Simulation summary

compound & system & functional & result \\
\hline
gaseous AsF2Cl⁻ & doublet, anion of: chlorodifluoroarsine & ωB97X-D3(BJ) & most positive spin population of an individual fluorine atom from Hirshfeld analysis 0.07; Hirshfeld spin density on Cl 0.05 \\
gaseous WF3Cl3⁻ & doublet, anion of: trichlorotrifluorotungsten & ωB97X-D3(BJ) & most positive spin population of an individual fluorine atom from Hirshfeld analysis 0.07; Hirshfeld ρs per Cl atom 0.05 \\